Calculated properties

Crystal & Case & Theory & Remark & Result \\
\hline
N-on-S substitutional defect in suspended monolayer 2H-WS2 subjected to 4% equibiaxial tension & - & r²SCAN+rVV10 + SOC & such values missed their lab check & transition level ε(+1/0) measured from the VBM -0.16 eV; transition level ε(+1/0) measured down from the CBM 1.15 eV; (+1/0) charge transition level relative to the vacuum level -5.84 eV; transition level ε(0/−1) measured from the VBM 0.66 eV; transition level ε(0/−1) measured down from the CBM 0.32 eV; (0/-1) charge transition level relative to the vacuum level -5.01 eV \\
atomic Cl adsorbed on bare TiN(111), ending in Ti & coverage of 1.08 nm⁻² & rev-vdW-DF2 & - & shortest Cl-Ti bond length between adsorbate and surface 2.50 Å \\